Calculations on S at the Σ7 (321)[-111] symmetric tilt grain boundary in bcc Mo (1.08 solute atoms per nm²) with RPBE (remark: the same calculation in r2SCAN missed its lab check) yield a most negative segregation energy among the sites, from the most stable site in bulk Mo (negative = attractive) of -2.19 eV.